{"compound": "a-InGaZnO₄ (6.9 OH/nm²)", "system": "band of the O-H stretch of hydrogen-bonded OH bonded to Ga and In (one mode per cell) at the reacting site before the step O-H* + O-AlMe2* → (O)2AlMe* + CH4 (earlier: AlMe3 monomer binds at O-H and loses Me as CH4), simulation cell of 1.2 nm²", "method": "r2SCAN+rVV10", "remark": "one small patch, and a learned potential made the glass", "mean length of the stretching bonds [Å]": 0.979, "hydrogen-bond length from H to O [Å]": 1.84}
{"compound": "hydroxylated α-Al2O3(0001), with 15.3 bridging OH per nm²", "system": "band of the symmetric C-H stretch of CH2 bonded to two C (one mode per cell) at the reacting site after the step O-H* + Ru(EtCp)2 → O-Ru(EtCp)* + EtCpH, 1.4 nm² cell", "method": "r2SCAN+rVV10", "remark": "the product may have lower forms", "mean length of the stretching bonds [Å]": 1.099, "Cartesian force constant between the bond's two atoms (along the bond) [eV/Å²]": 28.0}
{"compound": "SiO₂(101) (α-cristobalite, 4.9 single silanols/nm²)", "system": "band of the antisymmetric N-C stretch of CH3 bonded to N (mixed with the rock of CH3 bonded to C; 2 modes per cell) at the reacting site after the step O-H* + Mo(NtBu)2(NMe2)2 → O-Mo(NtBu)2(NMe2)* + HNMe2, simulation cell of 1.6 nm²", "method": "r2SCAN+rVV10", "remark": "the product may have lower forms", "mean length of the stretching bonds [Å]": 1.453, "Cartesian force constant between the bond's two atoms (along the bond) [eV/Å²]": 19.7, "share of the named motion in the band [%]": 36}
{"compound": "β-Si₃N₄(0001) with NH₂ and NH coverages of 6.0 and 6.0 nm⁻²", "system": "band of the antisymmetric N-C stretch of CH3 bonded to N (one mode per cell) at the reacting site after the step N-H* + SiMe2(NMe2)2 → N-SiMe2(NMe2)* + HNMe2, simulation cell of 1.5 nm²", "method": "r2SCAN+rVV10", "remark": "the product may have lower forms", "mean length of the stretching bonds [Å]": 1.452, "Cartesian force constant between the bond's two atoms (along the bond) [eV/Å²]": 20.7}
{"compound": "hydroxylated (1̄11) face of monoclinic-phase HfO₂ with singly coordinated OH at 2.3 nm⁻² and bridging OH at 2.3 nm⁻²", "system": "band of the Si-O stretch of O bonded to Hf and Si (one mode per cell) at the reacting site after the step O-H* + SiCl4 → O-SiCl3* + HCl, simulation cell of 1.3 nm²", "method": "PBEsol", "remark": "the product may have lower forms", "mean length of the stretching bonds [Å]": 1.643}
{"compound": "(2×2)-O/Ir(111), 0.25 ML in fcc hollow sites", "system": "band of the C-C stretch of CH3 bonded to C (mixed with the rock of CH3 bonded to C; bend of CH bonded to two C and Ru; one mode per cell) at the reacting site after the step Ru(EtCp)2 → C14H17Ru* + H* (Ru(EtCp)2 dissociates at a C-H bond of an ethyl's CH3), simulation cell of 1.0 nm²", "method": "rev-vdW-DF2", "remark": "the product may have lower forms", "mean length of the stretching bonds [Å]": 1.528}
{"compound": "bare Pt(111)", "system": "band of the Pt-O stretch of O bonded to Pt and Ru (mixed with the symmetric Pt-O stretch of O bonded to three Pt; 2 modes per cell) at the reacting site after the step RuO4 → RuO3* + O*, 1.1 nm² cell", "method": "PBEsol", "remark": "the product may have lower forms", "mean length of the stretching bonds [Å]": 2.022}
{"compound": "hydroxylated wurtzite ZnO(0001), with 5.6 bridging OH per nm²", "system": "band of the Zn-O stretch of OH bonded to Mo and Zn (one mode per cell) at the reacting site after the step O-H* + MoO2Cl2 → O-MoO2Cl* + HCl, 1.1 nm² cell", "method": "rev-vdW-DF2", "remark": "the slab has an unscreened polarization field; the product may have lower forms", "mean length of the stretching bonds [Å]": 2.093}
{"compound": "hydroxylated cubic bixbyite Y₂O₃(111) at a bridging OH coverage of 3.1 per nm²", "system": "band of the O-H stretch of OH bonded to three Y (one mode per cell) at the reacting site before the step O-H* + SiMe3(NMe2) → O-SiMe3* + HNMe2, simulation cell of 1.9 nm²", "method": "PBEsol", "mean length of the stretching bonds [Å]": 0.971}
{"compound": "bare Ru(0001)", "system": "band of the C-C stretch of CH bonded to two C, Pt and Ru (mixed with the bend of CH bonded to two C, Pt and Ru; C-C stretch of C bonded to three C and Pt; the higher in wavenumber of 2 such; one mode per cell) at the reacting site after the step Pt(MeCp)Me3 → C9H15Pt* + H* (Pt(MeCp)Me3 dissociates at a C-H bond of the ring's methyl), 1.0 nm² cell", "method": "PBEsol", "remark": "the product may have lower forms", "mean length of the stretching bonds [Å]": 1.479}
{"compound": "dimerized Si(100) slab (2×1 reconstruction, one terminal H per dimer atom)", "system": "band of the Si-H stretch of SiH bonded to three Si (4 modes per cell) at the reacting site after the step Si-H* + Ru(EtCp)(dmpd) → Si-Ru(EtCp)* + Hdmpd (dmpd = 2,4-dimethylpentadienyl), simulation cell of 1.2 nm²", "method": "PBEsol", "remark": "the product may have lower forms", "mean length of the stretching bonds [Å]": 1.510}
{"compound": "bare Mo(110)", "system": "band of the C-C stretch of CH bonded to two C and Mo (mixed with the C-C stretch of CH bonded to two C and two Mo; bend of CH bonded to two C and two Mo; one mode per cell) at the reacting site after the step RuCp2 → Ru(C5H5)* + C5H5*, 1.1 nm² cell", "method": "rev-vdW-DF2", "remark": "the product may have lower forms", "mean length of the stretching bonds [Å]": 1.445}
{"compound": "clean GaN(101̄0)", "system": "band of the symmetric Ga-N stretch of N bonded to three Ga and Hf (mixed with the skeletal bend at Ga bonded to four N; 2 modes per cell) at the reacting site after the step Hf(NMe2)4 → Hf(NMe2)3* + NMe2*, simulation cell of 1.0 nm²", "method": "r2SCAN+rVV10", "remark": "the product may have lower forms", "mean length of the stretching bonds [Å]": 2.002, "Cartesian force constant between the bond's two atoms (along the bond) [eV/Å²]": 5.6, "share of the named motion in the band [%]": 39}
{"compound": "pristine Rh(111)", "system": "band of the symmetric Rh-F stretch of F bonded to three Rh (one mode per cell) at the reacting site after the step MoF6 → MoF5* + F*, simulation cell of 1.0 nm²", "method": "rev-vdW-DF2", "remark": "the product may have lower forms", "mean length of the stretching bonds [Å]": 2.234}
{"compound": "pristine Co(0001)", "system": "band of the Mo-Cl stretch of Cl bonded to Mo (one mode per cell) at the reacting site after the step MoO2Cl2 → MoO2Cl* + Cl*, simulation cell of 0.8 nm²", "method": "rev-vdW-DF2", "remark": "the product may have lower forms", "mean length of the stretching bonds [Å]": 2.275}
{"compound": "pristine W(110)", "system": "band of the Mo-O stretch of O bonded to Mo and W (one mode per cell) at the reacting site after the step MoOCl4 → MoOCl3* + Cl*, simulation cell of 1.1 nm²", "method": "rev-vdW-DF2", "remark": "the product may have lower forms", "mean length of the stretching bonds [Å]": 1.960}